DFT results

r2SCAN+U gives the nickel tin oxide NiSnO3 in R-3 a density of 6.71 g/cm³ and an energy above competing phases of 52 meV/atom.
As measured, SrTiO3 (Pm-3m) has a density of 5.12 g/cm³ (293 K). r²SCAN predicts that the strontium titanium oxide SrTiO3 in R-3c has a density of 5.11 g/cm³ and a cohesive energy of 6.45 eV/atom.